| Compound | Symmetry | Theory | ρλ along the worst axis [×10⁻¹⁶ Ω m²] |
|---|---|---|---|
| YCd3 | #63 | r2SCAN | 20.0 |
| SrLaSe2 | #123 | r2SCAN+rVV10 | 23.9 |
| La6CoNiAg2 | #148 | r2SCAN | 27.8 |
| MgPtAg | #12 | r2SCAN | 12.5 |
| ZrTi2Pd4P4 | #6 | r2SCAN | 178 |
| CrCoIr3 | #2 | r2SCAN | 25.1 |
| La6Ge3I5 | #12 | r2SCAN+rVV10 | 415 |
| PrNi2Bi2 | #129 | r2SCAN | 30.4 |